compound	space group	system	functional	remark	result	experiment
monoclinic zirconia	-	-	DFT (PBEsol)	doubtful	formation energy from the elements -3.55 eV/atom	formation enthalpy = -261.5 kcal/mol (monoclinic, 298 K)
Pb2ZrTiO6 (PZT 50/50)	P4mm, no. 99	-	DFT (PBE)	-	formation energy from the elements -2.42 eV/atom	-
ZnMgF4	Cmmm, no. 65	uniaxial strain ε = -0.8% along [010]	DFT-LDA	-	calculated band gap 4.85 eV	-
AlCu4Co3	P3m1, no. 156	-	EAM (force field)	-	volume per atom 12.0 A^3/atom	-